With DD-RSH-CAM, we obtain for the O_P defect in BaP10 [Cmc21] (position 4a, x/a = 0, y/b = 0.19, z/c = 0.58) a (+/−) CTL above the VBM of 1.19 eV and a (+/−) CTL below the CBM of 0.85 eV.
With r2SCAN, we obtain for NdAgPb(10-12) surface [P63mc] (outermost layer Ag, subsurface Pb and 2 Nd and, on the other side, outermost layer Pb, subsurface Ag and 2 Nd) a mean surface energy γ of 0.96 J/m^2 and an average tensile surface stress (τ11 + τ22)/2 of 0.8 N/m.
With r2SCAN with HSE06 band edges, we obtain for the V_O defect in WO3 [Pbcn] (8d site (0.22, 0.49, 0.01), growth conditions most favorable to the defect) (remark: further charges may be stable) an energy of defect formation with the Fermi level at the gap centre of -1.37 eV.
Calculations on Mn on Ta's site in Bi3TaO7 [P-1] (site 1b at 0 0 0.5) with r2SCAN with HSE06 band edges (remark: further charges may be stable) yield a ZPL position for hole capture by a center of charge -2 of 1.95 eV, a relaxation energy for hole capture in charge state -2 of 1.02 eV, a mean phonon energy Eph for capture of a hole by the -2 charge state of 60 meV, a lower-bound Huang-Rhys factor for capture of a hole by the defect with charge -2 of 16.8, a classical activation energy for non-radiative capture of a hole by the defect with charge -2 of 0.21 eV and a peak emission energy Eem for hole capture at charge -2 (if radiative) of 0.93 eV.
With HSE06, we obtain for the Ru_i defect in rhombohedral AlF3 (remark: further charges may be stable) a ZPL position for hole capture by a center of charge +1 of 5.26 eV, a relaxation energy for hole capture in charge state +1 of 2.32 eV, a mean phonon energy Eph for capture of a hole by the +1 charge state of 56 meV, a lower-bound Huang-Rhys factor for capture of a hole by the defect with charge +1 of 41.1, a classical activation energy for non-radiative capture of a hole by the defect with charge +1 of 0.93 eV and a peak emission energy Eem for hole capture at charge +1 (if radiative) of 2.94 eV.
With r2SCAN, we obtain for VNiP(001) surface [Pnma] (outermost layer V, subsurface P) a V magnetic moment (topmost sites, within atomic spheres) of 1.64 μB.
Calculations on the V_Te defect in BiTeO4 [C2] with HSE06 (remark: further charges may be stable) yield a (2+/+) CTL above the VBM of 0.50 eV, a (2+/+) CTL below the CBM of 3.24 eV, a (+/0) CTL above the VBM of 1.32 eV, a (+/0) CTL below the CBM of 2.42 eV, a (0/−) CTL above the VBM of 1.33 eV and a (0/−) CTL below the CBM of 2.42 eV.
With r2SCAN with HSE06 band edges, we obtain for the V_Ga defect in Zr2Pt2GaBi [I-42d] (in the growth limit that most favours this defect) (remark: further charges may be stable) a ΔEf(q = 0) with the Fermi energy at the VBM of 3.17 eV, a ΔEf(q = -1) with the Fermi energy at the VBM of 3.89 eV, a ΔEf(q = -2) with the Fermi energy at the VBM of 4.70 eV and a ΔEf(q = -3) with the Fermi energy at the VBM of 5.66 eV.
Calculations on N on O's site next to N on O's site in anatase TiO2 [I41/amd] with HSE06 (remark: N_O–N_O(+6) may not be converged; a level of N_O–N_O may be missing) yield a metastable (7+/6+) CTL above the VBM of 0.37 eV, a metastable (7+/6+) CTL below the CBM of 3.27 eV, a metastable (6+/5+) CTL above the VBM of 2.16 eV and a metastable (6+/5+) CTL below the CBM of 1.49 eV.
With r2SCAN, we obtain for Bi2(SO4)3 [R-3] a calculated minimum vertical gap between the valence and conduction bands of 5.05 eV and a calculated band-gap energy (incl. SOC) of 3.77 eV.
With r2SCAN+U, we obtain for Cs2CrH4F10(011) surface [P21/c] (outermost layer HF (out of HF2), subsurface F (out of HF2) and CsH2F, from the bulk band edges) an electron affinity χ of 6.6 eV.
With r2SCAN with HSE06 band edges, we obtain for the Ge_As defect in LiAsF6 [R-3] (remark: further charges may be stable) a ZPL energy for electron capture by the 0 charge state of 4.43 eV, a Franck-Condon shift dFC for capture of an electron by a center of charge 0 of 2.28 eV, an average phonon energy ⟨ħω⟩ for electron trapping at a defect of charge 0 of 42 meV, a lower-bound estimate of the Huang–Rhys parameter S for electron trapping in charge state 0 of 54.3, a classical barrier for nonradiative electron capture in the 0 charge state of 0.51 eV and a free-to-bound emission peak (radiative electron capture, initial q = 0) of 2.15 eV.
Calculations on the S_F defect in Sr2TiO3F2 [P4/nmm] (Wyckoff 2c, x = 0.25, y = 0.25, z = 0.56, in the chemical potential limit that most favors the defect) with r2SCAN with HSE06 band edges (remark: further charges may be stable) yield a ΔEf(q = -1) with the Fermi energy at the VBM of 2.66 eV.
With HSE06, we obtain for the V_Sr defect in Sr2YAg5S6 [C2/m] (remark: further charges may be stable) a (0/2−) CTL above the VBM of 0.34 eV and a (0/2−) CTL below the CBM of 1.95 eV.
With r2SCAN with HSE06 band edges, we obtain for the P_Si defect in Li5La5Si4N12 [P-4b2] a (+/0) CTL above the VBM of 3.48 eV and a (+/0) CTL below the CBM of 0.06 eV.
Calculations on Ag5InF8(001) surface [C2/m] (outermost layer a half-occupied layer of Ag, subsurface F) with r2SCAN yield an isotropic part of the surface stress tensor (positive for tension) of 0.0 N/m.